DFT results

Compound	Case	Method	Remark	Log10 of the rate constant of crossing the barrier in s⁻¹ (from the adsorbed state, 300 °C)	Log10 of the rate constant of crossing the barrier in s⁻¹ (from the adsorbed state, 400 °C)
SiO2(101) (α-cristobalite, 4.9 single silanols/nm²)	reaction O-WCl5* + H2O → O-WCl4(OH)* + HCl (co-reactant's ligand exchange; following O-H* + WCl6 → O-WCl5* + HCl; the grafted W is bonded to one O of the surface), lateral cell size 1.63 nm²	transition-state theory on r2SCAN+rVV10	this method missed its lab check on barriers	1.7	3.2